With HSE06 hybrid DFT, we obtain for a (10-10)-oriented TiNi2Si6 surface (space group P-3m1, no. 164) (12.8-Å-thick slab) (remark: doubtful: it includes the strain energy of another functional's geometry) a surface energy per unit area of 1.49 J/m².
With DFT-LDA, we obtain for the (100) surface of K2HOBr (space group P21/m) (19.0 Å film) (remark: doubtful: it includes the strain energy of another functional's geometry) a surface energy per unit area of 0.27 J/m².
Calculations on a (1 0 0)-oriented SrCaGe surface (space group P4/nmm, no. 129) (17.1-Å-thick slab) with PBEsol+D3(BJ) (remark: doubtful: it includes the strain energy of another functional's geometry) yield a surface energy per unit area of 0.89 J/m².
With PET-OMat-S+D3(BJ) (machine-learned potential), we obtain for the (11-20) surface of Cd2Zn3S3Se2 (space group R3m) (8.0 Å film) a surface energy per unit area of 0.48 J/m².
Calculations on the (010) surface of Sn6SSe5 (space group C2/m) (18.9 Å film) with GGA-PBEsol yield a surface energy per unit area of 0.38 J/m².
With mBEEF, we obtain for a (0 0 1)-oriented YNiIn2 surface (space group Cmcm, no. 63) (3.6-Å-thick slab) (remark: doubtful: it includes the strain energy of another functional's geometry) a surface energy per unit area of 1.32 J/m².
With r2SCAN meta-GGA, we obtain for a (1 0 1)-oriented YMn2Ga4 surface (space group I4/mmm, no. 139) (8.0-Å-thick slab) a surface energy per unit area of 0.98 J/m².
Calculations on a (0 0 1)-oriented Ta5NbMo6 surface (space group Immm, no. 71) (20.3-Å-thick slab) with r²SCAN+SOC (remark: doubtful: it includes the strain energy of another functional's geometry) yield a surface energy per unit area of 2.91 J/m².
Calculations on a (1 0 0)-oriented LaPd2SbP surface (space group P4/nmm, no. 129) (6.7-Å-thick slab) with r²SCAN+SOC yield a surface energy per unit area of 0.97 J/m².
With MACE-MPA-0 (machine-learned potential), we obtain for the (110) surface of RhCu4Zn5 (space group P4/mmm) (6.3 Å film) (remark: doubtful: the cells may differ in a second way, such as a distortion that only some of them made, so their differences needn't come from the stated change) a surface energy per unit area of 1.08 J/m².
Calculations on a (0 0 1)-oriented Rh2Ni3 surface (space group Immm, no. 71) (19.2-Å-thick slab) with r²SCAN+rVV10 yield a surface energy per unit area of 2.59 J/m².
Calculations on a (1 1 0)-oriented CaMgYZn surface (space group F-43m, no. 216) (10.4-Å-thick slab) with DFT-LDA (remark: doubtful: it includes the strain energy of another functional's geometry) yield a surface energy per unit area of 0.88 J/m².
With DFT-LDA, we obtain for a (0 1 0)-oriented Ba2SnGe surface (space group Amm2, no. 38) (10.3-Å-thick slab) a surface energy per unit area of 0.96 J/m².
With r2SCAN meta-GGA, we obtain for a (1 0 0)-oriented Pb3Sn2S4Se surface (space group I4mm, no. 107) (4.2-Å-thick slab) a surface energy per unit area of 0.16 J/m².
With SevenNet-l3i5 (machine-learned potential), we obtain for a (1 0 0)-oriented AuCu2NiSn2 surface (space group C2/m, no. 12) (6.5-Å-thick slab) a surface energy per unit area of 0.53 J/m².
Calculations on a (1 0 0)-oriented MgAuBiTe3 surface (space group P21/m, no. 11) (8.4-Å-thick slab) with TM (remark: doubtful: it includes the strain energy of another functional's geometry) yield a surface energy per unit area of 0.19 J/m².
With HSE06 hybrid DFT, we obtain for the (110) surface of Au2AgZn (space group P4/mmm) (6.3 Å film) (remark: doubtful: it includes the strain energy of another functional's geometry) a surface energy per unit area of 0.88 J/m².
Calculations on the (110) surface of TiVC (space group I41md) (4.3 Å film) with r2SCAN meta-GGA yield a surface energy per unit area of 2.10 J/m².
With BEEF-vdW, we obtain for a (11-20)-oriented MgHfAs2 surface (space group R3m, no. 160) (9.5-Å-thick slab) (remark: doubtful: it includes the strain energy of another functional's geometry) a surface energy per unit area of 0.99 J/m².
With r2SCAN meta-GGA, we obtain for a (10-10)-oriented TaIrCo surface (space group P63/mmc, no. 194) (7.3-Å-thick slab) a surface energy per unit area of 2.69 J/m².
With HISS, we obtain for the (110) surface of Fe2CoAl (space group F-43m) (8.0 Å film) (remark: doubtful: it includes the strain energy of another functional's geometry) a surface energy per unit area of 1.23 J/m².
With HISS, we obtain for a (10-10)-oriented ScCuGe surface (space group P-62m, no. 189) (5.6-Å-thick slab) (remark: doubtful: it includes the strain energy of another functional's geometry) a surface energy per unit area of 1.86 J/m².
Calculations on the (11-20) surface of YZrCu2Ga2 (space group P-6m2) (6.4 Å film) with r2SCAN meta-GGA yield a surface energy per unit area of 1.74 J/m².
Calculations on the (100) surface of Ag4Al5 (space group I4/mmm) (8.6 Å film) with r2SCAN meta-GGA yield a surface energy per unit area of 0.87 J/m².
With SevenNet-0 (machine-learned potential), we obtain for a (1 1 0)-oriented TiNb2V surface (space group F-43m, no. 216) (9.0-Å-thick slab) a surface energy per unit area of 2.26 J/m².
With AM05, we obtain for the (11-20) surface of Hf2CBi (space group P63/mmc) (5.1 Å film) (remark: doubtful: it includes the strain energy of another functional's geometry) a surface energy per unit area of 1.92 J/m².
With GGA-PBEsol, we obtain for a (0 1 0)-oriented BaAs3 surface (space group P21/c, no. 14) (11.7-Å-thick slab) a surface energy per unit area of 0.47 J/m².
Calculations on the (100) surface of V7W2Mo2 (space group C2/m) (16.2 Å film) with HSE06 hybrid DFT (remark: doubtful: it includes the strain energy of another functional's geometry) yield a surface energy per unit area of 3.18 J/m².
With MACE-MPA-0 (machine-learned potential), we obtain for a (1 0 1)-oriented Mo2Ni surface (space group I4/mcm, no. 140) (5.5-Å-thick slab) a surface energy per unit area of 2.53 J/m².
With r2SCAN meta-GGA, we obtain for the (110) surface of Rh5NiAl4 (space group P4/mmm) (4.2 Å film) a surface energy per unit area of 2.16 J/m².
With GGA-PBEsol, we obtain for a (11-20)-oriented InAl3As3Sb surface (space group R3m, no. 160) (4.2-Å-thick slab) a surface energy per unit area of 0.54 J/m².
With HSE06 hybrid DFT, we obtain for the (100) surface of Ir8Rh (space group I4/mmm) (4.1 Å film) (remark: doubtful: it includes the strain energy of another functional's geometry) a surface energy per unit area of 3.24 J/m².